wolframite-type ScTaO4 (P2/c) / PBEsol / mean distance from the Sc site to its 8 nearest neighbours 2.385 Å